HSE gives interstitial H near the interface of orthorhombic Hf0.5Zr0.5O2(100) on amorphous Al2O3 (6.5 Å into the orthorhombic Hf0.5Zr0.5O2 from interface 1, bonded to 1 O at charge +1, bonded to 1 Hf + 1 Zr at charge -1) (remark: one site in one model; a metastable level; the H stays a proton, with its electrons on the stack's own atoms; its depth differs with its charge; this method missed its lab check; includes rebonding) a frozen-geometry 0 → +1 transition level above the valence-band top of orthorhombic Hf0.5Zr0.5O2 of 4.12 eV, an E(q = +1, geometry of q = 0) − E(q = +1, relaxed geometry) of 1.24 eV and a ΔQ (+1/0) of 7.3 amu^½ Å.